Computed values

formula & symmetry & system & theory & remark & result \\
\hline
Co$_{3}$Mo$_{3}$Nb & P-6m2, hexagonal & -2.25% [11-20] uniaxial strain & DFT-r2SCAN & - & density of electronic states g(E) within roughly 0.2 eV on either side of the Fermi level 0.892 states/eV per atom; strain energy 7.782 meV/atom; axial stress under uniaxial loading (tensile positive) -8.733 GPa \\
Ac$_{2}$CdO$_{4}$ & I4/mmm, tetragonal & - & N12 & doubtful & average electron effective mass 0.55 m_0 \\